Computed values

Calculations on tetragonal Al4CuIr3 [I4/mmm] (I4/mmm-ordered, unlike-pair fraction 42%) with vdW-DF-C09 (remark: doubtful: it includes the strain energy of another functional's geometry) yield a relative energy vs. P4/mmm ordering of 4.935 meV atom⁻¹.

With PBE+U, we obtain for orthorhombic CoFO3V [Cmc21] an atomic volume of 11.1 Å^3/atom.

With PET-MAD-S 1.6 (machine-learned potential), we obtain for monoclinic Ba4I4Si [C2/m] a formation energy per atom of -1.72 eV/atom.

With DFT-PBEsol, we obtain for tetragonal SeSiTi [P4/nmm] a G_VRH of 88.31 GPa, a Hill-averaged Young's modulus of 213.5 GPa, an elastic stiffness coefficient c11 of 249.6 GPa, an elastic stiffness coefficient c12 of 84.04 GPa, an elastic stiffness coefficient c13 of 76.66 GPa and an elastic stiffness coefficient c33 of 156.7 GPa.

Calculations on Nb8Ni3Pd [C2/m] with DFT-r2SCAN yield a calculated density of 9.007 g cm⁻³, a mean nearest-neighbour (NN) spacing of 2.645 Å, an a-axis lattice constant of 8.441 Å, a b lattice parameter of 7.123 Å, a c-axis lattice parameter of 6.633 Å and a β angle of the conventional unit cell of 108.5 °.

With DFT-PBEsol, we obtain for rhombohedral AuBaGaPd [R3m] (using the BaPdCuGa cell parameters) a Debye temperature from elastic constants of 194.4 K.

Calculations on trigonal Co2RuSi4W2 [P3m1] with DFT-PBEsol (remark: without LO-TO splitting) yield a highest phonon wavenumber at q = 0 (without LO–TO splitting) of 395 cm⁻¹.

Calculations on orthorhombic ordered Sn0.5Ge0.5 [Pmma] with BLYP yield a B_0 of 35 GPa.

With rVV10, we obtain for monoclinic C4H3RuO4P [Cc] a formation energy per atom of -0.57 eV/atom.

Calculations on orthorhombic Co2Cr [Cmcm] (under biaxial strain of -2% in the (001) plane) with DFT-HSE06 yield an atomic volume of 9.8 Å^3/atom.

With DFT-HSE06, we obtain for Ag4Sn2BiSb [F222] a density of states within about 0.2 eV of the Fermi energy of 0.387 states/eV per atom.

With DFT-HSE06, we obtain for tetragonal CuNi3Pt4 [P4/mmm] (uniaxially strained by +3% along [001], zero transverse strain) a magnetic moment per atom of 0.59 μB per atom.